Calculated properties

DFT-r2SCAN gives Zn2SnTe4 (I-42m) a hole mass (harmonic mean over directions) of 0.276 m_e.